We ran GGA-PBE on a (0001) slab of β-trigermanium tetranitride (6.2 Å slab) and found that its mean nearest-neighbour distance is 1.811 Å, its film thickness measured between the outermost atomic centers is 5.327 Å and its minimum distance between any two atoms is 1.761 Å.